At the AM05 level, a neutral Sn vacancy defect (VSn) (8-fold site) in CsRb3Cd2Sn2 (space group Pm, monoclinic) (pure-element reservoirs, 32-atom supercell) (remark: doubtful: it includes the strain energy of another functional's geometry) shows a formation enthalpy of 1.54 eV.
According to r²SCAN, Co substituting for Ni (next to 8 Ni and 4 Ti) in Ti3Ni13 (space group P-6m2) (1 in 39) (remark: doubtful) has a ΔE_sub of 0.38 eV.